[HSE06] a-S82Sb18 (remark: a learned potential made the glass; the network and its density may be an artifact of the potential): theoretical band gap excluding tail states = 2.712 eV
[HSE06] amorphous Sb18As9S73 (remark: a learned potential made the glass; the network and its density may be an artifact of the potential): theoretical band gap excluding tail states = 2.537 eV
[HSE06] a-S10.5Sb12Se70.5Si7 (remark: a learned potential made the glass; the network and its density may be an artifact of the potential): theoretical band gap excluding tail states = 2.276 eV
[HSE06] a-As13Sb10Se77 (remark: a learned potential made the glass; the network and its density may be an artifact of the potential): theoretical band gap excluding tail states = 2.094 eV